Task: estimate the hybrid DFT (HSE06) result for a substitutional B impurity at the C site in 3C-SiC (F-43m) (3C polytype, charge 0, spin 1/2, about C1 symmetry, nucleus: C with 4 Si at 1.88 to 1.90 Å, 3.14 Å from the atom with the most spin).
Answer: A(¹³C) principal value (smallest in magnitude) 4.20 MHz, ¹³C hyperfine tensor eigenvalue with the second-largest absolute value 4.47 MHz, principal ¹³C hyperfine coupling constant of largest magnitude 21.5 MHz and core polarisation term of the ¹³C isotropic HFCC -6.15 MHz